According to DFT-r2SCAN, DyZn2 (#74) has a minimum Zn–Zn interatomic distance of 2.55 Å and a shortest Dy–Zn bond length of 3.02 Å.
According to r²SCAN+U, Ti4BCl6 (#113) has a me* along c of 1.4 m0.
At the DFT-r2SCAN level, Hf4InSnN2 (#187) shows a mean atomic volume of 16.7 Å3/atom.
According to DFT-r2SCAN, BaAgScTe3 (#11) has a r²SCAN energy gap without spin-orbit interaction of 0.59 eV.